Compound, Space group, Method, Result
Ca₂PRh, Amm2, r2SCAN meta-GGA, CIELAB lightness 73; a* value -2; b* 4; C* (CIELAB color) 4
B₆V₂Y, P6/mmm, r2SCAN meta-GGA, bulk modulus B 204 GPa
FeHf₆Pt₂, Amm2, r2SCAN meta-GGA, CIELAB lightness 78; a* value 1; b* 1; C* (CIELAB color) 1
CaMgZn, Cmcm, r2SCAN meta-GGA, "abs. cross section per particle volume (small sphere in water, 400–700 nm) 25 μm²/μm³; abs. cross section per particle volume (small sphere in water, 700–1350 nm) 3.8 μm²/μm³"